Calculated properties

When Ar at a vacancy trap on the Rh sublattice of AlRh (Pm-3m, #221) is calculated with RPBE on rescaled r2SCAN geometries (remark: not checked against measurements; the small cell strains the interstitial, raising its energy), the log₁₀ cv for 50% Ar trapping at 100 °C (cv in vacancies per host atom) is -78.8, the log₁₀ cv for 50% Ar trapping at 400 °C (cv in vacancies per host atom) is -43.5 and the log₁₀ cv for 50% Ar trapping at 800 °C (cv in vacancies per host atom) is -27.2.

When Ar trapped at a vacancy of Ti in TiAlN2 (I41/amd) is calculated with PBEsol on rescaled r2SCAN geometries (remark: not checked against measurements; the small cell strains the interstitial, raising its energy; the lone vacancy reconstructs, with one Al atom moved from its own site to a site of Ti), the log₁₀ cv for 50% Ar trapping at 100 °C (cv in vacancies per host atom) is -68.0, the log₁₀ cv for 50% Ar trapping at 400 °C (cv in vacancies per host atom) is -37.7 and the log₁₀ cv for 50% Ar trapping at 800 °C (cv in vacancies per host atom) is -23.6.